DFT results

Within PBE0-D3(BJ) on r2SCAN+rVV10 geometries, the reaction Si-O + H2O → Si-OH + H-O of one molecule with one Si-O bond in amorphous La2Si2O7 (at one 1.64 Å bond picked as typical, with the attacked Si bonded to 4 O, and the leaving O to 1 Si and 2 La at angles of 95° and 118° to the bond) (remark: barely checked against measurements; a learned potential made the glass; other bonds change too; probably about 0.2 eV too low, to judge by coupled cluster on molecules; the search is unsure in glasses with a metal; the highest of 3 saddles; includes the molecule's move from another atom, where it may react more easily; a higher saddle may lie on the way) is found to have an energy barrier relative to the most stable pre-reaction complex at the bond of 1.60 eV.

Within rev-vdW-DF2//r2SCAN+rVV10, the reaction Mo(NtBu)2(NMe2)2 → Mo(NtBu)2(NMe2)* + NMe2* (Mo(NtBu)2(NMe2)2 = bis(tert-butylimido)bis(dimethylamido)molybdenum) on pristine Ru(0001) (1.57 nm² supercell) (remark: r2SCAN+rVV10 missed its lab check on barriers; a higher saddle may lie on the way; the saddle covers only part of the step; the saddle may be that of another motion) is found to have an activation energy from the adsorbed state of 0.02 eV, a saddle-point energy relative to the isolated reactants of -3.36 eV and a largest E$_{a}$ from a path minimum of 0.11 eV.

Within ωB97M-V//r2SCAN+rVV10, the reaction In(CH3)3(g) + NH2* → NH(In(CH3)2)* + CH4(g) (exchange with a surface group; the two bonds swap partners) at a surface Al atom on otherwise unpassivated AlN(10$\bar{1}$0) surface (adjacent N-H group, surface supercell of 1.23 nm²) (remark: not checked against measurements; the reference surface relaxed to a lower form; the surface rearranged as it relaxed) is found to have an activation barrier relative to the adsorbed state of 2.00 eV and an energy of the transition state above the separated reactants of -0.48 eV.

The etch step *HfF4 + *O + HF(g) + H2O(g) → *HfF4-F + *O-H + H2O(g) (HF splitting its H-F bond over HfF4 and O, with H2O as the proton's relay) on amorphous HfO$_{2}$ with 6.7×10¹⁴ F atoms/cm² (site with one Hf atom initially bonded to three O (1.96, 2.03, 2.03 Å) and four F (2.16, 2.18, 2.25, 2.43 Å), 1.19 nm² surface cell) was studied in ωB97M-V//r2SCAN+rVV10 (remark: not checked against measurements; a barrierless path may exist; a higher saddle may lie on the way; one patch of a glass that a learned potential made; one site of one small amorphous model; the saddle covers only a later part of the step; the surface is metastable, as it has a lower form), where its activation barrier relative to the adsorbed state equals 0.34 eV and its ΔE$_{TS}$ (relative to the separated reactants) equals -1.54 eV.

Within r2SCAN+rVV10, the reaction N-H* + Hf(NEtMe)4 → N-Hf(NEtMe)3* + HNEtMe (first ligand exchange) on (101) face of low cristobalite (SiO$_{2}$) carrying 4.9 NH$_{2}$ per nm² (1.63 nm² surface cell) (remark: this method missed its lab check on barriers; the surface is metastable, as it has a lower form) is found to have an activation barrier relative to the adsorbed state of 0.57 eV, an energy of the transition state above the separated reactants of -0.40 eV, a barrier for the back reaction of the adsorbed products of 0.56 eV and an effective energy barrier including the desorption step (largest climb from any state to any later state) of 0.57 eV.

Within RPBE//r2SCAN+rVV10, the reaction SiH2* → SiH* + H* (decomposition of an adsorbed fragment; the group's H moves to a surface Ge atom that is bonded to its site) bridging neighbouring atoms of two dimers in one row (Ge and Ge) on otherwise clean Ge(001)-2×1 under −1.5% in-plane strain (2.48 nm² surface cell) (remark: r2SCAN+rVV10 missed its lab check on barriers) is found to have an E$_{act}$ of 1.15 eV and a reverse reaction barrier of 0.59 eV.

Within HSE06-D3(BJ)//r2SCAN+rVV10, the reaction H* + H* → H2(g) (recombinative desorption) with one atom from each of two neighbouring top atoms that aren't dimerised (SiH-H and SiH-H) on H-covered Si(001)-2×1 (2.36 nm² surface cell) (remark: r2SCAN+rVV10 missed its lab check on barriers; a lower path may exist) is found to have an E$_{act}$ of 2.65 eV and a barrier for the back reaction of the adsorbed products of 2.48 eV.

The reaction Al-O + H2O → Al-OH + H-O of one molecule with one Al-O bond in a-Al$_{2}$O$_{3}$ (single reaction site picked for a low TS: breaking bond 1.72 Å, first shell of attacked Al 4 O, first shell of leaving O 3 Al, angles to the bond at leaving atom 127° and 148°) was studied in r2SCAN on r2SCAN+rVV10 geometries (remark: barely checked against measurements; a learned potential made the glass; other bonds change too; probably about 0.2 eV too low, to judge by coupled cluster on molecules; the search is unsure in glasses with a metal; includes the molecule's move from another atom, where it may react more easily; the attacked bond doesn't fully break; a higher saddle may lie on the way), where its energy barrier relative to the most stable pre-reaction complex at the bond equals 0.48 eV.

Within HSE06-D3(BJ)//r2SCAN+rVV10, the reaction GeCl2(g) → GeCl2* (addition to dangling bonds; the Ge atom bridges the two sites) at two bonded surface atoms (bare Ge and bare Ge) on otherwise hydrogen-terminated Si(110) surface (1.25 nm² surface cell) (remark: r2SCAN+rVV10 missed its lab check on barriers; a barrierless path may exist) is found to have an activation barrier relative to the adsorbed state of 0.19 eV, an energy of the transition state above the separated reactants of -0.80 eV and a reverse reaction barrier of 0.35 eV.

Within rev-vdW-DF2//r2SCAN+rVV10, the reaction C5H14NSi* + H2 → SiMe3(NMe2) + H* at a full inhibitor layer of (dimethylamino)trimethylsilane (bound by SiMe3(NMe2) → SiC5H14N* + ½ H2; 2.0 per nm²) on pristine Mo(110) (1.54 nm² supercell) (remark: r2SCAN+rVV10 missed its lab check on layers' densities and losses) is found to have an activation energy from the adsorbed state of 0.19 eV, a saddle-point energy relative to the isolated reactants of 0.08 eV, a largest E$_{a}$ from a path minimum of 1.18 eV, a ΔE$_{r}$ for forming the adsorbed products from the non-interacting reactants of -0.46 eV, an E(separated products) − E(separated reactants) of 0.46 eV and a product desorption energy of 0.92 eV.

Within rev-vdW-DF2//r2SCAN+rVV10, the etch step *RhF2 + *F → RhF3(g) (the Rh is an adatom, and takes F from the terrace) on Rh(111) with a terrace F density of 1.0 per nm² (0.99 nm² surface cell) (remark: not checked against measurements; a higher saddle may lie on the way; its electronic state is in doubt; r2SCAN+rVV10's magnetism here may be an artefact) is found to have an E$_{act}$ of 0.44 eV and an E$_{TS}$ − E$_{products}$(ads) of -0.04 eV.

The reaction Hf(MeCp)2Me2 → C14H19Hf* + H* (by C-H scission; Hf(MeCp)2Me2 = dimethylbis(methylcyclopentadienyl)hafnium) on pristine Pt(111) (1.07 nm² supercell) was studied in RPBE//r2SCAN+rVV10 (remark: r2SCAN+rVV10 missed its lab check on barriers; a lower path may exist; a lower, reacted state exists; its electronic state is in doubt), where its activation energy from the adsorbed state equals 0.68 eV.

Within optB88-vdW//r2SCAN+rVV10, the reaction IMe → C5H7N2* + H* (by C-H scission; IMe = 1,3-dimethylimidazol-2-ylidene) on pristine Cu(111) (0.88 nm² supercell) (remark: r2SCAN+rVV10 missed its lab check on barriers) is found to have an activation energy from the adsorbed state of 1.27 eV and a saddle-point energy relative to the isolated reactants of -0.27 eV.

Within rev-vdW-DF2 on r2SCAN+rVV10 geometries, the reaction Si-N + H2S → Si-SH + H-N of one molecule with one Si-N bond in hydrogenated amorphous silicon nitride (a-SiN:H, 20 at.% H, Si$_{44}$N$_{62}$H$_{26}$ supercell) (for the bond with the lowest-energy transition state found) (remark: barely checked against measurements; the glass is a bond-switching model; probably about 0.2 eV too low, to judge by coupled cluster on molecules) is found to have an energy barrier relative to the most stable pre-reaction complex at the bond of 0.16 eV.

The reaction Si(nBu)(OH)3 → C4H11O3Si* + H* (by O-H scission, opening one of the surface's Si-N bonds; Si(nBu)(OH)3 = butyltrihydroxysilane) on non-crystalline Si$_{3}$N$_{4}$ with 4.3 surface NH$_{2}$ and 4.3 surface NH per square nanometer (1.16 nm² supercell) was studied in rev-vdW-DF2//r2SCAN+rVV10 (remark: r2SCAN+rVV10 missed its lab check on barriers; crowded by its periodic images; its edge-sharing tetrahedra may be unusually reactive; one patch of a glass that a learned potential made; the slab has a lower form), where its activation energy from the adsorbed state equals 0.94 eV and its saddle-point energy relative to the isolated reactants equals -0.37 eV.

Within HSE06-D3(BJ)//r2SCAN+rVV10 with a CCSD(T) cluster correction, the etch step (*C)3Si(OH) + HF(g) → (*C)3SiF + H2O(g) (HF replacing OH) on 4H-SiC(0001) surface with each topmost Si atom capped by one OH (0.98 nm² surface cell) (remark: r2SCAN+rVV10 missed its lab check on barriers; on the hexagonally stacked one of this polytype's two terraces) is found to have an activation barrier relative to the adsorbed reactants of 1.69 eV, a ΔE$_{TS}$ vs. isolated reactants of 1.28 eV and a transition-state energy relative to the adsorbed products of 1.83 eV.

Within r2SCAN+rVV10, the ligand transfer F* + Hhfac → hfac* + HF, which hands hfac to a top Mg atom (originally bonded to 5 F) on (110)-oriented MgF$_{2}$ surface (1.58 nm² surface cell) (remark: this method missed its lab check on barriers; a lower path may exist; the products lie above the transition state; the saddle covers only part of the step) is found to have an activation barrier from the start of the path of 0.47 eV and a ΔE$_{TS}$ (relative to the separated reactants) of -0.99 eV.

Within rev-vdW-DF2//r2SCAN+rVV10, the ligand transfer F* + SiCl4 → Cl* + SiFCl3, which hands Cl to a top Hf atom (originally bonded to 6 F) on (100)-oriented HfF$_{4}$ surface (1.52 nm² surface cell) (remark: r2SCAN+rVV10 missed its lab check on barriers) is found to have an activation barrier relative to the adsorbed state of 0.80 eV, a ΔE$_{TS}$ (relative to the separated reactants) of 0.42 eV, an E$_{TS}$ − E$_{products}$(ads) of 0.79 eV and an overall activation barrier including product desorption (maximum energy increase from any state to a subsequent one) of 0.80 eV.

Within RPBE//r2SCAN+rVV10, the reaction O-H* + SiMe3(NMe2) → O-SiMe3* + HNMe2 (first ligand exchange) on hydroxylated m-ZrO$_{2}$(001) with 7.5 bridging OH groups per nm² (1.07 nm² surface cell) (remark: r2SCAN+rVV10 missed its lab check on barriers) is found to have an activation barrier relative to the adsorbed state of 1.26 eV, an energy of the transition state above the separated reactants of 1.53 eV, a barrier for the back reaction of the adsorbed products of 1.66 eV and an effective energy barrier including the desorption step (largest climb from any state to any later state) of 1.53 eV.

The etch step PF3(g) → F (on 3 Sr and 1 Ti) + PF2 (on 1 O and 2 Sr) (PF3 breaking its P-F bond) on clean SrO-terminated (001) surface of tetragonal SrTiO$_{3}$ (1.21 nm² surface cell) was studied in rev-vdW-DF2//r2SCAN+rVV10 (remark: not checked against measurements; the path starts from an adduct; the saddle covers only a later part of the step; the saddle may be that of another motion), where its activation barrier from the start of the path equals 0.04 eV, its ΔE$_{TS}$ (relative to the separated reactants) equals -2.60 eV and its overall energy barrier (largest energy rise from any state to any later state) equals 0.04 eV.

The reaction O-InCl2* + H2O → O-InCl(OH)* + HCl (co-reactant's ligand exchange; following O-H* + InCl3 → O-InCl2* + HCl; the grafted In is bonded to three O of the surface) on amorphous InGaZnO$_{4}$ with 6.9 OH/nm² (1.16 nm² surface cell) was studied in ωB97M-V//r2SCAN+rVV10 (remark: r2SCAN+rVV10 missed its lab check on barriers; a higher saddle may lie on the way; a lower path may exist; no saddle was found; one patch of a glass that a learned potential made), where its activation barrier relative to the adsorbed state equals 1.65 eV.

Within RPBE//r2SCAN+rVV10, the reaction phenol → OPh* + H* (by O-H scission) on pristine W(110) (1.13 nm² supercell) (remark: r2SCAN+rVV10 missed its lab check on barriers) is found to have an activation energy from the adsorbed state of 0.30 eV and a saddle-point energy relative to the isolated reactants of -0.58 eV.

Within RPBE//r2SCAN+rVV10, the reaction O-H* + MgCp2 → O-Mg(C5H5)* + CpH (first ligand exchange) on hydroxylated β-Ga$_{2}$O$_{3}$(010) with 5.8 terminal and 5.8 bridging OH/nm² (1.37 nm² surface cell) (remark: r2SCAN+rVV10 missed its lab check on barriers; a higher saddle may lie on the way) is found to have an activation barrier relative to the adsorbed state of 0.26 eV, an energy of the transition state above the separated reactants of 0.61 eV, a barrier for the back reaction of the adsorbed products of 0.81 eV and an effective energy barrier including the desorption step (largest climb from any state to any later state) of 0.61 eV.